[GGA-PBE] GaPSe4 (space group I-4), -2.4% biaxial strain in the (001) plane: electron effective mass = 0.76 m_0